DFT results

cubic Sc2O3, V_Sc–V_O, charge -1, on the Sc site with 6 O at 2.08 to 2.16 Å, atom: Sc with 6 O at 1.99 to 2.23 Å, 3.1 Å from the defect; r2SCAN meta-GGA; Bader charge of Sc (ground state) 2.07 e; change in the Bader charge of Sc (from the perfect crystal) -0.01 e